Calculated properties

the junction between CaHf0.5Sn0.5O3 and CaHf0.25Sn0.75O3, coherently strained to (001)-oriented SrTiO3 was studied in a dielectric-dependent hybrid + spin-orbit coupling, where its hole barrier from the first layer into the second equals 0.0509 eV, its calculated first layer's gap equals 7.04 eV and its calculated second layer's gap equals 5.87 eV. the aluminum(111) [Fm-3m]/cesium dichloroiodide (0001) [R-3m] interface, lattice match 4 was studied in r²SCAN+rVV10 (remark: this method failed a lab check: work of separation), where its work of separation equals 0.805 J/m². Cr(110) on BeO(10−10) (wurtzite structure) was studied in r²SCAN+rVV10 with HSE06 band edges, where its electron barrier equals 5.04 eV. CaFI/WSTe bilayer was studied in HSE06 with r²SCAN's spin-orbit shift, where its calculated lower sheet's gap equals 1.65 eV and its calculated upper sheet's gap equals 5.25 eV.